1. near-interface V_O, SiO2 on the polar faces of Al0.25Ga0.75N, depth 5.8 Å in a-SiO2 from interface 2 with the N face (000-1) of Al0.25Ga0.75N, site with 2 Si neighbours: DFT-r2SCAN (remark: one site in one model; a metastable level in HSE06; a nearby site is lower; a lower state of another sort isn't counted; not converged with the cell's size; the same calculation in HSE06 missed its lab check) trap energy ET − EV for the +2/+1 transition, with respect to the Al0.25Ga0.75N valence band 0.66 eV
2. near-interface V_Al, Si3N4 on the polar faces of Al0.25Ga0.75N, 3.2 Å into the Al0.25Ga0.75N from interface 1, the metal face, (0001), of Al0.25Ga0.75N against Si3N4, site bonded to 4 N: HISS (remark: one site in one model; the defect moves or rebonds away from this site; the same calculation in HSE06 missed its lab check) trap energy ET − EV for the 0/-1 transition, with respect to the Al0.25Ga0.75N valence band 1.83 eV, trap energy ET − EV for the -1/-2 transition, with respect to the Al0.25Ga0.75N valence band 2.31 eV